Simulation summary

We ran r2SCAN on an N vacancy plus H close to the interface between Si3N4 and a polar face of GaN (interface 1 between GaN (Ga face, (0001)) and amorphous Si3N4, 1.2 Å into the Si3N4) (remark: one site in one model; a metastable level in HSE06; the same calculation in HSE06 missed its lab check) and found that its trap energy ET − EV for the +1/0 transition, with respect to the GaN valence band is 1.32 eV.
When an O vacancy near the interface of SiO2 on the polar faces of GaN (interface 1 between GaN (Ga face, (0001)) and amorphous SiO2, 1.2 Å into the SiO2) is calculated with HSE06 (remark: one site in one model; a metastable level; this method missed its lab check), the trap energy ET − EV for the +2/+1 transition, with respect to the GaN valence band is 2.62 eV and the trap energy ET − EV for the +1/0 transition, with respect to the GaN valence band is 2.04 eV.
When a near-interface O interstitial at Al2SiO5 on GaN(0001) (1.3 Å into the GaN from interface 2, the N face, (000-1), of GaN against Al2SiO5, bonded to 4 Ga at charge +2, bonded to 3 Ga at charge -2) is calculated with r2SCAN (remark: one site in one model; a metastable level in HSE06; includes a wider rearrangement of the stack; the same calculation in HSE06 missed its lab check), the trap energy ET − EV for the 0/-1 transition, with respect to the GaN valence band is 2.04 eV and the trap energy ET − EV for the -1/-2 transition, with respect to the GaN valence band is 1.88 eV.
When C substituting for N near the interface of Al2O3 on GaN(0001) (N-face GaN(000-1)/Al2O3, interface no. 2, 6.1 Å on the GaN side) is calculated with HSE06 (remark: one site in one model; this method missed its lab check), the trap energy ET − EV for the +1/0 transition, with respect to the GaN valence band is 0.13 eV and the trap energy ET − EV for the 0/-1 transition, with respect to the GaN valence band is 0.80 eV.
We ran HISS on interstitial H near the pseudomorphic Al0.5Ga0.5N/GaN(0001) interface (2.6 Å into the Al0.5Ga0.5N from interface 2, the N face, (000-1), of GaN against Al0.5Ga0.5N, bonded to 1 Ga + 1 N at charge +1, bonded to 1 Al + 2 Ga at charge -1) (remark: one site in one model; one charge is only metastable; the same calculation in HSE06 missed its lab check) and found that its trap energy ET − EV for the +1/0 transition, with respect to the GaN valence band is 4.14 eV.